Simulation summary

low-density a-InGaZnO4 model with ρ = 4.75 g·cm⁻³, O atom (bonded to 2 In and 1 Ga; 3.75 Å from the defect) at interstitial H (charge +1; as a hydroxyl; nearest metals In at 2.5 Å, In at 2.5 Å, Zn at 2.6 Å, In at 2.7 Å and In at 2.7 Å)
functional: HSE06 on r²SCAN geometries
remark: such values missed their lab check; a learned potential made the glass
¹⁷O C_Q: 5.10 MHz